DFT results

Q: What does r²SCAN on HSE06 geometries give for interstitial Pt in α-Al2O3 (R-3c) (charge -1, spin 1/2, about C1 symmetry, nucleus: O with 3 Al at 1.81 to 1.94 Å and 1 Pt at 2.23 Å, 2.23 Å from the atom with the most spin) (remark: this charge is never the stable one)?
A: The ¹⁷O quadrupole coupling constant is 2.20 MHz and the Voronoi spin population of the atom is 0.142 electrons.

Q: What does PBEsol on HSE06 geometries give for Mg on Hf's site next to Zr on Hf's site in monoclinic HfO2 (P21/c) (charge -1, spin 1/2, about C1 symmetry, nucleus: O with 3 Hf at 2.04 to 2.18 Å, 2.71 Å from the atom with the most spin) (remark: this charge is never the stable one; the sign means little, as η is near 1)?
A: The ¹⁷O quadrupole coupling constant is 1.16 MHz.

Q: What does r²SCAN on HSE06 geometries give for substitutional fluorine on the oxygen site paired with substitutional niobium on the zirconium site in monoclinic zirconia (#14) (charge +1, spin 1/2, on the O site with 3 Zr at a mean 2.09 Å, about C1 symmetry, nucleus: O with 1 Nb at 2.14 Å and 3 Zr at 2.16 to 2.28 Å, 2.14 Å from the atom with the most spin)?
A: The ¹⁷O quadrupole coupling constant is -1.06 MHz and the Voronoi spin population of the atom is 0.033 electrons.